First-principles data

In experiments on unstrained CdS (greenockite, P63mc), the band gap is 2.4 eV. According to PBEsol+D3(BJ)+SOC, wurtzite CdS (space group P63mc) (+1.5% uniaxial strain along [1-100], other dimensions held) has a calculated smallest valence-to-conduction band gap at the same k-point of 0.974 eV.
At the HSE level, rhombohedral SnZrHfSe6 (space group R3, rhombohedral) shows a calculated smallest valence-to-conduction band gap at the same k-point of 1.303 eV.
As measured, unstrained MgO (rocksalt, Fm-3m) has a band gap of 7.5 eV (approximate value). At the evGW0@r2SCAN level, cubic MgO (space group Fm-3m, cubic) (uniaxial strain ∥ [001]: +2%) shows a calculated smallest valence-to-conduction band gap at the same k-point of 8.000 eV.
According to HSE, trigonal Al3GaAsP3 (space group P3m1, trigonal) has a calculated smallest valence-to-conduction band gap at the same k-point of 2.322 eV.
Experimentally, unstrained ZnSe (F-43m) has a band gap of 2.8 eV (bulk). According to HSE, zinc-blende ZnSe (space group F-43m) (-1% biaxial strain in the (110) plane) has a calculated smallest valence-to-conduction band gap at the same k-point of 2.443 eV.
According to HSE, orthorhombic PdTl2Cl3Br (space group Amm2, orthorhombic) has a calculated smallest valence-to-conduction band gap at the same k-point of 2.652 eV.
At the LAK level, rhombohedral PbBaF6 (space group R-3, rhombohedral) (under +2.25% shear between [1-100] and [0001]) shows a calculated smallest valence-to-conduction band gap at the same k-point of 3.985 eV.
At the HSE level, TiPtSi (space group F-43m) (+3% biaxial strain in the (110) plane, other dimensions held) shows a calculated smallest valence-to-conduction band gap at the same k-point of 2.382 eV.
According to GW (G0W0 from r2SCAN), orthorhombic Pb2CdS3 (space group Immm, orthorhombic) (biaxial ε∥ = +0.8%, (001) plane) has a calculated smallest valence-to-conduction band gap at the same k-point of 1.879 eV.
According to GGA-PBEsol, hexagonal SiGe (space group P-6m2, hexagonal) has a calculated smallest valence-to-conduction band gap at the same k-point of 0.468 eV.
At the HSE level, BaCaPd2O6 (space group Amm2) shows a calculated smallest valence-to-conduction band gap at the same k-point of 2.091 eV.
According to M06, orthorhombic ZrCa2O4 (space group Pbam, orthorhombic) has a calculated smallest valence-to-conduction band gap at the same k-point of 6.156 eV.
According to r²SCAN, monoclinic RbI2 (space group C2/m, monoclinic) has a calculated smallest valence-to-conduction band gap at the same k-point of 1.899 eV.
According to GW (G0W0 from PBEsol), InBN2 (space group P-4m2) (at 1.5 GPa) has a calculated smallest valence-to-conduction band gap at the same k-point of 1.601 eV.
According to HSE, orthorhombic Bi2ZnCaBa (space group Cmc2_1, orthorhombic) has a calculated smallest valence-to-conduction band gap at the same k-point of 0.493 eV.
Experimentally, unstrained BaAl2O4 (P63) has a band gap of 5.8 eV (approximate). According to HSE, BaAl2O4 (space group C2) (-2.4% uniaxial strain along [001]) has a calculated smallest valence-to-conduction band gap at the same k-point of 6.065 eV.